{"compound": "orthorhombic Sn₂GeSiO₈", "space_group": "Cmm2", "system": "point defect Vac_O⁰ (site 3 of 4), 24-atom supercell", "method": "GGA-PBE", "average outward relaxation of the first-neighbor shell around the defect [Å]": -0.148, "largest displacement magnitude among host-lattice atoms [Å]": 0.541}
{"compound": "Mo4S5Se3", "space_group": "P3m1", "system": "neutral Mo vacancy (site 2 of 4), 36-atom cell", "method": "PBE+D3(BJ)", "average outward relaxation of the first-neighbor shell around the defect [Å]": -0.110, "largest displacement magnitude among host-lattice atoms [Å]": 0.122}
{"compound": "tetragonal Ag₃Na₅O₄", "space_group": "I4/mmm", "system": "point defect Vac_Na⁰ (10-fold site), 24-atom supercell", "method": "GGA-PBE", "average outward relaxation of the first-neighbor shell around the defect [Å]": 0.050, "largest displacement magnitude among host-lattice atoms [Å]": 0.111}
{"compound": "rutile CrO₂", "space_group": "P4₂/mnm", "system": "point defect Vac_O⁰, 24-atom supercell", "method": "r²SCAN", "average outward relaxation of the first-neighbor shell around the defect [Å]": 0.201, "largest displacement magnitude among host-lattice atoms [Å]": 0.297}
{"compound": "orthorhombic Sn₄Ge₂HfSiO₁₆", "space_group": "Fmmm", "system": "point defect Si_Sn⁰ (site 2 of 2), 24-atom supercell", "method": "GGA-PBE", "average outward relaxation of the first-neighbor shell around the defect [Å]": -0.173, "largest displacement magnitude among host-lattice atoms [Å]": 0.228}
{"compound": "triclinic LaBN₂", "space_group": "P1̄", "system": "point defect Vac_B⁰ (site 1 of 3), 24-atom supercell", "method": "GGA-PBEsol", "average outward relaxation of the first-neighbor shell around the defect [Å]": -0.126, "largest displacement magnitude among host-lattice atoms [Å]": 0.698}
{"compound": "trigonal ZrPCl", "space_group": "P3m1", "system": "point defect Vac_Cl⁰, 27-atom supercell at +2.4% (0001) epitaxial strain", "method": "PBE+D3(BJ)", "average outward relaxation of the first-neighbor shell around the defect [Å]": 0.141, "largest displacement magnitude among host-lattice atoms [Å]": 0.168}
{"compound": "monoclinic HfSnGe₂O₈", "space_group": "C2", "system": "point defect Vac_Ge⁰ (site 1 of 2), 24-atom supercell", "method": "r²SCAN", "average outward relaxation of the first-neighbor shell around the defect [Å]": 0.168, "largest displacement magnitude among host-lattice atoms [Å]": 0.209}